{"compound": "ordered Si0.5Ge0.5", "space_group": "Pmma, No. 51", "system": "(100) plane strained biaxially by -1.2%", "method": "PW91", "strain energy [meV atom⁻¹]": 3.538, "mean in-plane stress σ_∥ (positive = tensile) [GPa]": -2.164}
{"compound": "Ga3In3As5Sb", "space_group": "Cm, No. 8", "system": "+0.75% axial strain in the [010] direction", "method": "LDA", "strain energy [meV atom⁻¹]": 0.419, "applied uniaxial stress (σ > 0 for tension) [GPa]": 0.667}
{"compound": "InCu2ScO4", "space_group": "C2/m, No. 12", "system": "(100) plane strained biaxially by +2.4%", "method": "PBE+U", "strain energy [meV atom⁻¹]": 8.946, "mean in-plane stress σ_∥ (positive = tensile) [GPa]": 4.173}
{"compound": "ordered Ge0.5SiSn0.5C", "space_group": "P3m1, No. 156", "system": "+2.25% biaxial strain in (0001), no Poisson relaxation", "method": "PET-OMat-S (machine-learned potential)", "strain energy [meV atom⁻¹]": 11.84, "mean in-plane stress σ_∥ (positive = tensile) [GPa]": 5.099}
{"compound": "Sc3InN4", "space_group": "P-43m", "system": "+1% biaxial strain in the (111) plane", "method": "PBE", "strain energy [meV atom⁻¹]": 2.094, "mean in-plane stress σ_∥ (positive = tensile) [GPa]": 2.337}
{"compound": "cubic BaTiO3", "space_group": "Pm-3m", "system": "-0.75% biaxial strain in the (001) plane", "method": "PBEsol", "strain energy [meV atom⁻¹]": 1.794, "mean in-plane stress σ_∥ (positive = tensile) [GPa]": -2.758}
{"compound": "ordered AgAlSe0.5S1.5", "space_group": "C2, No. 5", "system": "(001) plane strained biaxially by +3%", "method": "MACE-MPA-0 (machine-learned potential)", "strain energy [meV atom⁻¹]": 8.321, "mean in-plane stress σ_∥ (positive = tensile) [GPa]": 2.008}
{"compound": "alpha-Si3N4", "space_group": "P31c, No. 159", "system": "(0001) plane strained biaxially by -3.6%", "method": "SevenNet-0 (machine-learned potential)", "strain energy [meV atom⁻¹]": 39.93, "mean in-plane stress σ_∥ (positive = tensile) [GPa]": -16.83}
{"compound": "Sn2Cu3Ag3", "space_group": "Pmm2, No. 25", "system": "-3% biaxial strain in (001), no Poisson relaxation", "method": "PET-OMat-S (machine-learned potential)", "strain energy [meV atom⁻¹]": 20.34, "mean in-plane stress σ_∥ (positive = tensile) [GPa]": -6.995}
{"compound": "wurtzite AlP", "system": "-1% axial strain in the [1-100] direction", "method": "PBEsol", "strain energy [meV atom⁻¹]": 0.783, "applied uniaxial stress (σ > 0 for tension) [GPa]": -1.220}
{"compound": "α-cristobalite SiO2", "system": "(001) plane strained biaxially by +1.2%", "method": "revPBE+D3(BJ)", "strain energy [meV atom⁻¹]": 0.999, "mean in-plane stress σ_∥ (positive = tensile) [GPa]": 0.680}
{"compound": "NiPd", "space_group": "P-6m2, No. 187", "system": "+2.25% biaxial strain in (10-10), no Poisson relaxation", "method": "SevenNet-l3i5 (machine-learned potential)", "strain energy [meV atom⁻¹]": 14.95, "mean in-plane stress σ_∥ (positive = tensile) [GPa]": 7.454}
{"compound": "ordered Cd0.6Zn0.4Se", "space_group": "R3m, No. 160", "system": "(11-20) plane strained biaxially by +1.5%", "method": "Stillinger-Weber (force field)", "strain energy [meV atom⁻¹]": 3.867, "mean in-plane stress σ_∥ (positive = tensile) [GPa]": 1.623}
{"compound": "HfSnSe2Te2", "system": "sheet, +4.8% biaxial strain in its plane", "method": "PBE", "strain energy [meV atom⁻¹]": 36.58, "mean in-plane stress (σ_xx + σ_yy)/2 (negative in compression) [N/m]": 2.444}
{"compound": "Ru", "system": "(0001) plane strained biaxially by -1%", "method": "PET-OMat-S (machine-learned potential)", "strain energy [meV atom⁻¹]": 5.540, "mean in-plane stress σ_∥ (positive = tensile) [GPa]": -6.515}
{"compound": "ordered Hf0.25Zr0.75O2", "space_group": "I-42m, No. 121", "system": "+2% axial strain in the [110] direction", "method": "PBEsol", "strain energy [meV atom⁻¹]": 3.060, "applied uniaxial stress (σ > 0 for tension) [GPa]": 4.519}